{"formula": "SnGe2SeTe2", "sg": "Cm", "case": "(010) surface, 8.4 Å film", "xc": "PBEsol", "electron affinity [eV]": 4.23}
{"formula": "GeSc2Te4", "sg": "I-4m2", "case": "(100) surface, 5.8 Å film", "xc": "HSE06", "electron affinity [eV]": 3.84}
{"formula": "K3OBr(100)", "sg": "P4/mbm, #127", "case": "14.5 Å film", "xc": "r2SCAN+D3(BJ)-ATM", "electron affinity [eV]": 0.62}
{"formula": "Ga4NP2As(010)", "sg": "Cm, #8", "case": "7.4 Å film", "xc": "r2SCAN+D4", "electron affinity [eV]": 3.85}
{"formula": "BaIr2(001)", "sg": "P4_332, #212", "case": "5.0 Å film", "xc": "TASK", "electron affinity [eV]": 2.59}
{"formula": "Pt3PdS8", "sg": "R-3m, #166", "case": "2D form, 2 layers", "xc": "HLE17", "electron affinity [eV]": 6.62}
{"formula": "CaTiF6(001)", "sg": "Fm-3m, #225", "case": "12.3 Å film", "xc": "LDA", "electron affinity [eV]": 4.92}
{"formula": "GaAl2N3", "sg": "C2/m", "case": "(100) surface, 6.2 Å film", "xc": "PBEsol", "electron affinity [eV]": 3.31}
{"formula": "Hg2SiS4(101)", "sg": "I-42m, #121", "case": "15.1 Å film", "xc": "r2SCAN", "electron affinity [eV]": 4.65}
{"formula": "ordered Mg0.5Zn0.5S(010)", "sg": "Pmc2_1, #26", "case": "20.3 Å film", "xc": "PBEsol+D3", "electron affinity [eV]": 3.58}
{"formula": "Zn3SSeTe(100)", "sg": "Imm2, #44", "case": "8.1 Å film", "xc": "HSE06@PBE", "electron affinity [eV]": 3.43}
{"formula": "ordered Hf0.25Zr0.75S2", "sg": "R-3m, #166", "case": "2D form, 2 layers", "xc": "rVV10", "electron affinity [eV]": 5.44}
{"formula": "diamond cubic Si(311)", "sg": "Fd-3m, #227", "case": "6.6 Å film, hydrogen-capped", "xc": "LAK", "electron affinity [eV]": 3.12}
{"formula": "AgHg2AlS4(100)", "sg": "I-42m, #121", "case": "14.4 Å film", "xc": "LDA", "electron affinity [eV]": 5.41}
{"formula": "MgBe2S3(010)", "sg": "Cc, #9", "case": "5.5 Å film", "xc": "PBEsol+D3(BJ)", "electron affinity [eV]": 3.07}
{"formula": "HfO2", "sg": "Pbcn", "case": "(001) surface, 10.4 Å film", "experiment": "HfO2 (phase not stated): electron affinity 2.7 eV", "xc": "PBEsol", "electron affinity [eV]": 2.96}
{"formula": "Tl2HgSiSe4", "sg": "I-42m", "case": "(100) surface, 11.9 Å film", "xc": "SG4", "electron affinity [eV]": 4.35}
{"formula": "Ba2Nb2O7(110)", "sg": "C2/m, #12", "case": "12.4 Å film", "xc": "r2SCAN+rVV10", "electron affinity [eV]": 1.70}
{"formula": "BaCa2P2", "sg": "P-3m1", "case": "(10-11) surface, 14.5 Å film", "xc": "r2SCAN+D3(BJ)-ATM+SOC", "electron affinity [eV]": 1.61}
{"formula": "ordered Ge0.5Si0.5O2(010)", "sg": "Cmmm, #65", "case": "6.1 Å film", "xc": "r2SCAN", "electron affinity [eV]": 4.99}
{"formula": "hexagonal YH3O3(0001)", "case": "7.0 Å film", "xc": "PBEsol", "electron affinity [eV]": 1.47}
{"formula": "Ba5Sb4(001)", "sg": "Cmce, #64", "case": "9.0 Å film", "xc": "LDA", "electron affinity [eV]": 1.10}
{"formula": "Ba2YOsO6", "sg": "Fm-3m", "case": "(110) surface, 5.9 Å film", "xc": "HSE06", "remark": "not the ground state", "electron affinity [eV]": 2.61}
{"formula": "ordered WS1.5Te0.5", "sg": "C2/m, #12", "case": "2D form, 1 layer", "xc": "rev-vdW-DF2", "remark": "doubtful", "electron affinity [eV]": 4.43}
{"formula": "ReSTe", "sg": "P-1, #2", "case": "2D form, 3 layers", "xc": "HSEsol", "electron affinity [eV]": 3.96}
{"formula": "CaMnF6(010)", "sg": "C2/m, #12", "case": "5.7 Å film", "xc": "r2SCAN", "electron affinity [eV]": 5.56}
{"formula": "CuGePS", "sg": "R3m", "case": "(11-20) surface, 9.3 Å film", "xc": "SOGGA", "electron affinity [eV]": 4.73}
{"formula": "SrI2", "sg": "Pbca", "case": "(010) surface, 15.2 Å film", "xc": "HISS", "electron affinity [eV]": 2.54}
{"formula": "Mg2C", "sg": "Fm-3m", "case": "(110) surface, 11.5 Å film", "xc": "SCAN", "electron affinity [eV]": 3.38}
{"formula": "ordered Sc0.6In0.2Ga0.2N(010)", "sg": "Imm2, #44", "case": "4.5 Å film", "xc": "HSE06", "electron affinity [eV]": 2.29}
{"formula": "AsP", "sg": "C2/m, #12", "case": "2D form, 1 layer", "xc": "vdW-DF", "electron affinity [eV]": 3.77}
{"formula": "PbZnTe2", "sg": "P3m1", "case": "sheet, 2 layers", "xc": "r2SCAN", "remark": "doubtful", "electron affinity [eV]": 4.21}